When Zr6TcSb2 (P-62m) is calculated with PBEsol, the calculated energy band gap is 0.0 eV.
We ran DD-r2SCANH with spin-orbit coupling on Cd(NO3)Cl (Pc) and found that its calculated energy band gap is 7.0 eV.
We ran rev-vdW-DF2 on SrZnN (P4/nmm) and found that its ρ_calc is 5.00 g/cm3, its decomposition energy (negative if stable) is 159 meV atom⁻¹ and its DOS at the Fermi level is 0.46 per eV per atom.
When MgSnSb2Br4 (P3m1) is calculated with HSE06+D3, the cell volume per atom is 30 Å^3/atom.
When ThO(OH)Cl (P3m1) is calculated with HSE06, the calculated energy band gap is 5.4 eV.
When Ca3In2N4 (C2/m) is calculated with r2SCAN, the cell volume per atom is 15 Å^3/atom.
When LuMg2SbO6 (R3) is calculated with r2SCAN, the calculated minimum vertical gap between the valence and conduction bands is 4.22 eV.
We ran r2SCAN+rVV10 on CsAgTe (P-6m2) and found that its net magnetic moment μ is 0.0 μB/atom.
When Pb3Zn4S4 (P3m1) (wavelength: 555, thickness: 200) is calculated with PBEsol, from the optical spectrum, the Drude plasma frequency is 3.45 eV.
We ran r2SCAN on B2 HfRh and found that its net magnetic moment μ is 0.0 μB/atom.
We ran r2SCAN on Ni3CdH (Pm-3m) and found that its ρ_calc is 9.32 g/cm3, its decomposition energy (negative if stable) is 50 meV atom⁻¹, its E_coh per atom is 3.44 eV per atom and its DOS at the Fermi level is 0.89 per eV per atom.
When RbZn4As3 (P4/mmm) is calculated with r2SCAN+rVV10, the E_f is -0.4 eV per atom.
When Al4SiS4 (I-4) is calculated with r2SCAN, static, by perturbation theory, the static Kurtz–Perry effective NLO coefficient dKP is 11.70 pm/V and the static SHG d_max (parallel polarizations) is 15.99 pm/V.
When Li3Ir (Fm-3m) is calculated with r2SCAN, the cell volume per atom is 13 Å^3/atom.
When Ca2PdH5 (Cmmm) is calculated with r2SCAN+rVV10, the E_f is -0.6 eV per atom.
We ran anisotropic Eliashberg theory in PBEsol on Ti6C2O (P-31m) and found that its critical temperature within the anisotropic Migdal–Eliashberg formalism is 5.2 K.
When hemimorphite (Zn4Si2O7(OH)2·H2O) is calculated with r2SCAN+rVV10, the ρ_calc is 3.52 g/cm3, the decomposition energy (negative if stable) is 17 meV atom⁻¹ and the E_coh per atom is 4.62 eV per atom. In the lab, it shows a density of 3.45 g/cm³ (hemimorphite, specific gravity).
We ran r2SCAN on Al2O2Te (Cmc21) and found that its net magnetic moment μ is 0.0 μB/atom.
When Zr2Be (I4/mmm) is calculated with PBE, the ρ_calc is 5.73 g/cm3, the decomposition energy (negative if stable) is 95 meV atom⁻¹, the E_coh per atom is 5.38 eV per atom and the DOS at the Fermi level is 0.90 per eV per atom.
When Nb2V3Ga (R-3m) is calculated with r2SCAN, the transport spin polarisation Pt (negative for minority spin) is 0.0 %, the ωp,min over all directions is 1.51 eV, the maximum directional plasma frequency ωp,max is 2.73 eV, the resistivity–MFP product is 21.0 10⁻¹⁶ Ω m², the ρ0λ along the optimal transport axis is 16.2 10⁻¹⁶ Ω m² and the product of bulk resistivity and mean free path along the least favourable axis is 51.5 10⁻¹⁶ Ω m².
When tantalum(IV) sulfide (C2/m) is calculated with optB86b-vdW, the net magnetic moment μ is 0.0 μB/atom.
When CuBr-IV (P4/nmm) is calculated with r2SCAN+rVV10, the conduction-band density of states effective mass is 0.27 m_e, the minimum directional electron effective mass is 0.26 m_e, the heaviest principal electron mass is 0.30 m_e, the energy of the next band above the CBM at the same k-point, relative to the CBM is 2.96 eV, the hole density-of-states effective mass is 2.96 m_e and the hole effective mass in the lightest direction is 1.33 m_e. In the lab, CuBr (F-43m) shows an electron mass of 0.28 m_e (from emission band temperature shift, exciton-electron collision emission) and a hole mass of 1.4 m_e (weighted average).
We ran a learned potential, quasi-harmonic to first order, on a structure that the potential relaxed and DFT didn't on La2Rh3Ge4 (Cmcm) and found that its αL (directional avg., 300 K, ML potential) is 9.1 10⁻⁶/K, its MLIP-predicted mean CLTE, 300 K to 1000 K is 9.5 10⁻⁶/K, its Grüneisen parameter γ at room temperature (MLIP) is 1.68, its thermal pressure coefficient at room temperature from a machine-learning potential is 3.45 MPa/K, its axial thermal expansivity along a at room temperature using a machine-learned force field is 11.7 10⁻⁶/K and its MLIP-predicted axial thermal expansion coefficient αb at room temperature is 5.7 10⁻⁶/K.
When ThSbTe (P4/nmm) (pair: Sb Te) is calculated with PET-MAD, in a cluster expansion on structures that the potential relaxed and DFT didn't (remark: or higher), the onset temperature of the fully disordered phase (ML-potential cluster expansion) is 4000 K.